Calculated properties

crystal & system & method & result \\
\hline
solid W(C3H6N2)(CO)5 (C3H6N2 has SMILES [C-]1=[NH+]CCN1) & molecular crystal, space group P-1, 2 formula units per primitive cell & rev-vdW-DF2 & mean W-C bond length 2.069 Å; shortest intermolecular O-H contact 2.08 Å; shortest intermolecular O-N contact 3.05 Å; shortest intermolecular O-C contact 3.19 Å; shortest intermolecular W-O contact 4.12 Å \\
solid W(C10H16Si)(CO)3 (C10H16Si has SMILES Cc1ccc([Si](C)(C)C)cc1) & molecular crystal, space group P21/c, 4 formula units per primitive cell, hypothetical packing copied from the Cr analogue & rev-vdW-DF2 & mean W-C bond length 2.237 Å; shortest intermolecular O-H contact 2.41 Å; shortest intermolecular C-H contact 2.77 Å; shortest intermolecular O-C contact 3.13 Å; shortest intermolecular W-O contact 4.04 Å \\
solid W(C10H9)(allyl)(CO)2 (C10H9 has SMILES Cc1cc2cccc[c-]2c1) & molecular crystal, space group P21/c, 4 formula units per primitive cell, hypothetical packing copied from the Mo analogue & rev-vdW-DF2 & mean W-C bond length 2.269 Å; shortest intermolecular O-H contact 2.38 Å; shortest intermolecular C-C contact 3.36 Å; shortest intermolecular C-H contact 2.80 Å; shortest intermolecular W-O contact 4.19 Å \\
solid W(C11H11)(allyl)(CO)2 (C11H11 has SMILES Cc1ccc(C)[c-]2cccc12) & molecular crystal, space group P21/c, 4 formula units per primitive cell, hypothetical packing copied from the Mo analogue & rev-vdW-DF2 & mean W-C bond length 2.264 Å; shortest intermolecular C-H contact 2.50 Å; shortest intermolecular O-H contact 2.29 Å; shortest intermolecular C-C contact 3.35 Å \\